- tetragonal CoCu₂ (I4/mmm, #139): MEAM (force field) bulk modulus 159 GPa